DFT results

According to r2SCAN, La2AgZn5 (Cmcm) has a Zn–Zn nearest-neighbor distance of 2.53 Å, a shortest Ag–Zn distance of 2.63 Å and a shortest La–Zn distance of 3.17 Å. According to r2SCAN, La2NiPdZn4 (Amm2) has a La 5d partial density of states at the Fermi level per eV per La atom of 0.72, a La 4f partial density of states at the Fermi level per eV per La atom of 0.10, a Ni 3d partial density of states at the Fermi level per eV per Ni atom of 0.35, a Pd 4d partial density of states at the Fermi level per eV per Pd atom of 0.11 and a Zn 3d partial density of states at the Fermi level per eV per Zn atom of 0.008.